Relaxed structures from a DFT study of the recoil ejection of AlF from the surface of initially bare Al(111), then modified (added F: 10.9 per nm²)

They can include metastable forms, forms that only their symmetry keeps from distorting, and reference structures, such as a clean host or a free molecule. Many lattices were held, and may come from another functional. Learned potentials proposed many of the starting structures, and made any amorphous part.

A slab (60 Al and 9 F atoms), relaxed in r2SCAN with the first 24 atoms held:
69
Lattice="9.7696 0 0 -4.8848 8.4608 0 0 0 27.6" pbc="T T F"
Al 3.256 0 2
Al 8.141 0 2
Al 0.814 1.41 2
Al 5.699 1.41 2
Al -1.628 2.82 2
Al 3.256 2.82 2
Al 0.814 4.23 2
Al 5.699 4.23 2
Al -1.628 5.641 2
Al 3.256 5.641 2
Al -4.071 7.051 2
Al 0.814 7.051 2
Al 1.628 0 4.303
Al 6.513 0 4.303
Al -0.814 1.41 4.303
Al 4.071 1.41 4.303
Al 1.628 2.82 4.303
Al 6.513 2.82 4.303
Al -0.814 4.23 4.303
Al 4.071 4.23 4.303
Al -3.256 5.641 4.303
Al 1.628 5.641 4.303
Al -0.814 7.051 4.303
Al 4.071 7.051 4.303
Al -0.01 5.61 6.645
Al 4.871 8.437 6.643
Al 2.442 1.408 6.679
Al 7.305 1.379 6.659
Al -0.011 2.808 6.668
Al 4.85 2.82 6.687
Al 2.451 4.206 6.719
Al 7.277 4.209 6.655
Al 4.87 5.618 6.686
Al -2.473 7.033 6.655
Al 2.442 7.014 6.67
Al -0.009 8.433 6.657
Al 0.799 1.397 9.004
Al 5.686 1.429 9.033
Al 8.118 2.818 8.997
Al 0.839 4.24 9.021
Al -1.607 5.638 8.975
Al 0.829 7.04 8.984
Al 3.259 8.438 9.009
Al -1.627 8.454 8.996
Al 3.269 5.661 9.139
Al 5.669 7.059 9.128
Al 3.294 2.874 9.229
Al 5.686 4.267 9.155
Al 8.845 1.443 11.262
Al -0.848 4.26 11.314
Al -3.203 5.726 11.336
Al -0.717 6.952 11.288
Al 1.708 8.388 11.31
Al 4.134 1.203 11.358
Al 1.465 2.767 11.357
Al 6.456 2.9 11.455
Al 1.81 5.608 11.471
Al -3.234 8.453 11.522
F 5.396 5.767 12.711
F 2.982 5.162 12.915
F 5.56 3.385 13.061
F 4.022 1.25 13.238
F 1.56 2.744 13.226
F 1.759 0.285 13.36
Al 4.451 4.617 13.792
Al 2.615 1.712 14.203
F 3.534 3.261 14.529
F 4.847 5.391 15.189
F 2.327 1.263 15.753
